Simulation summary

Calculations on Fe3InSn2 (space group P6/mmm) with DFT (PBEsol) (remark: not the ground state) yield a lattice constant a of 5.233 Å, a lattice constant c of 4.336 Å, a density of 8.395 g/cm³ and a mean distance to the nearest neighbour of 2.625 Å.